According to binary-encounter-Bethe (BEB) theory on Hartree-Fock orbitals with an ωB97M-V threshold, gaseous SnF4(PH3) (name: tetrafluoro(phosphine)tin) (remark: not checked against measurements) has an electron-impact ionization rate coefficient (Maxwellian electrons, kT = 2 eV) of 4.4e-17 m³/s, an electron-impact ionization rate coefficient (Maxwellian electrons, kT = 3 eV) of 5.9e-16 m³/s, an electron-impact ionization rate coefficient (Maxwellian electrons, kT = 5 eV) of 6.1e-15 m³/s and an electron-impact ionization rate coefficient (Maxwellian electrons, kT = 10 eV) of 4.6e-14 m³/s.
According to binary-encounter-Bethe (BEB) theory on Hartree-Fock orbitals with an ωB97M-V threshold, gaseous GeO(OH)2 (name: dihydroxooxogermanium) (remark: not checked against measurements) has an electron-impact ionization rate coefficient (Maxwellian electrons, kT = 2 eV) of 1.2e-16 m³/s, an electron-impact ionization rate coefficient (Maxwellian electrons, kT = 3 eV) of 1.1e-15 m³/s, an electron-impact ionization rate coefficient (Maxwellian electrons, kT = 5 eV) of 7.9e-15 m³/s and an electron-impact ionization rate coefficient (Maxwellian electrons, kT = 10 eV) of 4.5e-14 m³/s.
According to binary-encounter-Bethe (BEB) theory on Hartree-Fock orbitals with an ωB97M-V threshold, gaseous IrF3Cl (name: chlorotrifluoroiridium) (remark: not checked against measurements; Hartree-Fock's electronic state may differ from DFT's) has an electron-impact ionization rate coefficient (Maxwellian electrons, kT = 2 eV) of 5.1e-17 m³/s, an electron-impact ionization rate coefficient (Maxwellian electrons, kT = 3 eV) of 6.4e-16 m³/s, an electron-impact ionization rate coefficient (Maxwellian electrons, kT = 5 eV) of 6.1e-15 m³/s and an electron-impact ionization rate coefficient (Maxwellian electrons, kT = 10 eV) of 4.4e-14 m³/s.
At the binary-encounter-Bethe (BEB) theory on Hartree-Fock orbitals with an ωB97M-V threshold level, gaseous Mo(NtBu)2Br (name: bromobis(tert-butylimido)molybdenum) (remark: not checked against measurements; Hartree-Fock's electronic state may differ from DFT's) shows an electron-impact ionization rate coefficient (Maxwellian electrons, kT = 2 eV) of 9.2e-16 m³/s, an electron-impact ionization rate coefficient (Maxwellian electrons, kT = 3 eV) of 6.7e-15 m³/s, an electron-impact ionization rate coefficient (Maxwellian electrons, kT = 5 eV) of 4.2e-14 m³/s and an electron-impact ionization rate coefficient (Maxwellian electrons, kT = 10 eV) of 2.2e-13 m³/s.